SrV2O5 (Pmmn, no. 59), transition: Néel by r²SCAN+U fit to orders, Monte Carlo => Néel point from a spin-model fit to magnetic orders 28 K